Simulation summary

crystal & symmetry & system & theory & remark & result \\
\hline
BaSnTi$_2$O$_6$ & I4mm & - & optB86b-vdW & - & directional harmonic mean hole mass ⟨1/m$_h$*⟩⁻¹ 1.225 m_0 \\
SrNiMnAs$_2$ & I$\bar{4}$m2 & - & r2SCAN & - & DOS within ~0.2 eV of E$_F$ 0.479 states/eV per atom; DOS spin polarization near E$_F$ 65.16 %; largest local magnetic moment (spin contribution) 3.646 Bohr magnetons \\
MgZnAs$_2$O$_7$ & C2 & - & PBEsol & - & directional harmonic mean hole mass ⟨1/m$_h$*⟩⁻¹ 3.422 m_0 \\
PbSi3C2Ge2 & P3m1 & at 2 GPa & r2SCAN & doubtful: the k-mesh, or the interpolation on it, may be too coarse & DOS within ~0.2 eV of E$_F$ 0.155 states/eV per atom \\